{"compound": "LaCe2In2", "space_group": "Imm2", "method": "PBEsol", "average nearest-neighbor distance around Ce (CN = 9) [Å]": 3.282}